First-principles data

1. Mg4TaPN6 (Cm, No. 8): DFT-PBEsol hole mass (harmonic mean over directions) 1.649 m_e, shear modulus (Hill average) 64.18 GPa, Young's modulus (Hill average) 166.8 GPa, Poisson's ratio (Hill average) 0.299, longitudinal speed of sound in a polycrystal 7.051 km/s
2. MgGeAs2 (Pna21, No. 33): DFT-r2SCAN hole mass (harmonic mean over directions) 0.250 m_e
3. CsAuICl (Cm, No. 8): WC hole mass (harmonic mean over directions) 1.607 m_e
4. Ga4InSb5 (Imm2, No. 44): DFT-r2SCAN (remark: doubtful: the gap is so narrow that the bands may be inverted) hole mass (harmonic mean over directions) 0.052 m_e
5. Cd3Hg2S4Te (Imm2, No. 44): r2SCAN+D4 (remark: doubtful) hole mass (harmonic mean over directions) 0.164 m_e
6. CaSnN2 (P4/nmm, No. 129): DFT-r2SCAN (remark: doubtful) hole mass (harmonic mean over directions) 0.664 m_e
7. Ag2GaBSSe3 (P1, No. 1): DFT-PBEsol hole mass (harmonic mean over directions) 0.704 m_e, shear modulus (Hill average) 23.53 GPa, Young's modulus (Hill average) 63.09 GPa, highest zone-centre vibration of the computed cell 602.4 cm⁻¹, energy of mixing from Ag2B2SSe3 and Ag2Ga2SSe3 in the C2 structure -1.129 meV/atom, Poisson's ratio (Hill average) 0.340
8. K2LuInO4 (P2/m, No. 10): DFT-PBEsol (remark: doubtful) hole mass (harmonic mean over directions) 1.542 m_e
9. CsGeF3 (R3c, No. 161): r2SCAN+SOC hole mass (harmonic mean over directions) 1.412 m_e
10. Cu2CoCrO4 (C2/m): HISS (remark: doubtful) hole mass (harmonic mean over directions) 5.654 m_e
11. ScAuO2 (R-3m): DFT-r2SCAN hole mass (harmonic mean over directions) 0.414 m_e, shear modulus (Hill average) 43.70 GPa, Young's modulus (Hill average) 119.5 GPa, elastic constant C11 214.2 GPa, elastic constant C12 75.37 GPa
12. YSc2In3S6 (C2/m, No. 12): DFT-PBEsol hole mass (harmonic mean over directions) 0.259 m_e, shear modulus (Hill average) 29.59 GPa, Young's modulus (Hill average) 74.60 GPa, Poisson's ratio (Hill average) 0.260, longitudinal speed of sound in a polycrystal 4.559 km/s
13. BeOsGe (I4mm, No. 107): mBJ (remark: doubtful) hole mass (harmonic mean over directions) 0.181 m_e
14. Al2CS (I-42d, No. 122): DFT-r2SCAN (remark: doubtful) hole mass (harmonic mean over directions) 0.520 m_e
15. Ti2Sn3S7Se3 (P3m1): r2SCAN+D3(BJ) hole mass (harmonic mean over directions) 0.196 m_e, shear modulus (Hill average) 23.74 GPa, Young's modulus (Hill average) 58.63 GPa, elastic constant C11 135.4 GPa, elastic constant C12 33.21 GPa
16. Mg4AsPN6 (Cm, No. 8): DFT (LDA) hole mass (harmonic mean over directions) 1.333 m_e